Computed values

[PBEsol] La3Ir3Ga2 in #63: ΔHf = -0.69 eV atom⁻¹
[LDA] BaIn4Bi2 in #136 (remark: doubtful: it includes the strain energy of another functional's geometry): ΔHf = -0.25 eV atom⁻¹